[revTPSS] titanium tin oxide (TiSnO₄) (I4₁md) (remark: doubtful: it includes the strain energy of another functional's geometry): mixing energy relative to SnO₂ and TiO₂ in the P42/mnm structure = 40.91 meV per atom